Computed values

Q: What does HSE06+D3 give for rhombohedral antimony telluride (R-3m, No. 166) (shear strain of +2.25% between the [1-100] and [0001] directions)?
A: The calculated VBM–CBM gap is 0.37 eV.
Experimentally, unstrained Sb2Te3 (rhombohedral, R-3m) has a band gap of 0.3 eV.

Task: estimate the HISS+SOC result for orthorhombic VWB4 (Pmmm, No. 47) (uniaxial [100] strain of -2%).
Answer: calculated VBM–CBM gap 0.00 eV

Task: estimate the rVV10 result for triclinic C8H9NO (P-1, No. 2).
Answer: calculated VBM–CBM gap 3.22 eV

Task: estimate the GW (G0W0 from PBE) result for Sc6TeO12 (R-3) (at 8 GPa).
Answer: calculated VBM–CBM gap 6.06 eV

Q: What does DFT-PBEsol give for rhombohedral In13C2 (R-3m, No. 166)?
A: The calculated VBM–CBM gap is 0.00 eV.

Task: estimate the optB86b-vdW result for Fe3Pt4Si (I4/mmm).
Answer: calculated VBM–CBM gap 0.00 eV

Task: estimate the hybrid DFT (HSE06) result for Al5GaP5As (P1).
Answer: calculated VBM–CBM gap 2.16 eV

Q: What does r2SCAN-L give for tetragonal ordered In0.25Al0.75P (I4/mmm, No. 139)?
A: The calculated VBM–CBM gap is 0.00 eV.

Q: What does hybrid DFT (HSE06) give for Li2ZnSiS2Te2 (C2)?
A: The calculated VBM–CBM gap is 2.73 eV.

Task: estimate the DFT-PBEsol result for Ni2Cu4Al9 (P-3m1).
Answer: calculated VBM–CBM gap 0.00 eV

Q: What does DFT (r2SCAN) give for orthorhombic chlorine (Cl) (Cmce, No. 64) (at p = 3 GPa)?
A: The calculated VBM–CBM gap is 2.93 eV.

Q: What does DFT-PBEsol give for orthorhombic TiNbAl6 (Cmmm, No. 65)?
A: The calculated VBM–CBM gap is 0.00 eV.

Task: estimate the DFT (LDA) result for tetragonal RhPt3Pd2 (P4/mmm, No. 123).
Answer: calculated VBM–CBM gap 0.00 eV

Q: What does DFT (LDA) give for hexagonal CaAs (P-62m, No. 189) (uniaxial [0001] strain of +1%)?
A: The calculated VBM–CBM gap is 0.00 eV.

Q: What does hybrid DFT (HSE06) give for trigonal In5AlN3P3 (P3m1, No. 156)?
A: The calculated VBM–CBM gap is 0.00 eV.

Task: estimate the hybrid DFT (HSE06) result for NbHfPt2S8 (C2/m).
Answer: calculated VBM–CBM gap 0.00 eV